DFT results

Calculations on a sheet of Sn2SSe3 (Cm) (2 layers) with r2SCAN+D3(BJ) (remark: doubtful) yield a me* of 0.33 m0.